| compound | case | functional | freestanding-film absorptance A(193 nm) [%] |
|---|---|---|---|
| Rb2AuCuTe2 | (100) film, about 8 Å thick (on the ordered crystal's own axes), with Cs for the outermost Rb | DFT-PBEsol | 11.77 |